Computed values

TaCl₄F [I-4] by r²SCAN+rVV10 shifted to the HSE06 gap => long-wavelength index of refraction 1.88, high-frequency dielectric constant 3.53, refractive index at 589 nm 1.94, birefringence Δn at long wavelengths 0.158, birefringence value (Δn) at λ = 589 nm 0.186, V-number 18
K3BiPu2O9 [Cm] by r²SCAN => minimum Pu–O interatomic distance 1.86 Å, minimum Bi–O interatomic distance 2.09 Å, minimum K–O interatomic distance 2.88 Å
Pd12Cu3Sn [P4/mmm] by r²SCAN => ε2 at 0.5 eV excluding the intraband (Drude) term 112, ε2 at 0.75 eV excluding the intraband (Drude) term 62, ε2 at 1 eV excluding the intraband (Drude) term 41, ε2 at 1.25 eV excluding the intraband (Drude) term 30, ε2 at 1.5 eV excluding the intraband (Drude) term 25, ε2 at 2 eV excluding the intraband (Drude) term 17
Pd₅Zn₃ [Pbam] by r²SCAN => product of resistivity and electron mean free path along the least favourable axis 29.6 ×10⁻¹⁶ Ω m²
MgAu₆Ge [I4/mmm] by r²SCAN => product of resistivity and electron mean free path along the least favourable axis 13.9 ×10⁻¹⁶ Ω m²
NbFe₄Zn [F-43m] by r²SCAN => net magnetization 1.20 μB/atom
CaPt4Ge2 [P42/mnm] by r²SCAN => energy width ΔE of the hyperbolic window 0.00 eV, average interband ε₂ between 800 and 2500 nm 32
SrP₆N₁₂H₄ [Fmm2] by r²SCAN => electron effective mass along c 0.79 m0, electron mass parallel to the b-axis 0.82 m0, effective electron mass in the a direction 1.1 m0
Sr2Au4In2Ga [I4/mmm] by r²SCAN => energy width ΔE of the hyperbolic window 0.00 eV, average interband ε₂ between 800 and 2500 nm 29
PaTaVO6 [P-31c] by r²SCAN+U => effective hole mass parallel to the ab plane 20 m0
Ag₂Au₄Sb [I4/mmm] by r²SCAN => ε2 at 3 eV excluding the intraband (Drude) term 8.4, ε2 at 5 eV excluding the intraband (Drude) term 5.3
Bi₂CmO₄Br [P4/mmm] by r²SCAN => Bi 6s orbital occupancy per atom 1.7, VBM-referenced center of mass of the occupied Bi 6s partial DOS -9.37 eV, Bi 6p orbital occupancy per atom 1.4, VBM-referenced center of mass of the occupied Bi 6p partial DOS -4.44 eV, occupation number n_6d per Cm atom 1.1, centre of the filled Cm 6d band with respect to the valence band maximum -3.98 eV